Computed values

When FePdPt2O6 (space group Cmmm) is calculated with HSE06, the calculated VBM–CBM gap is 1.73 eV.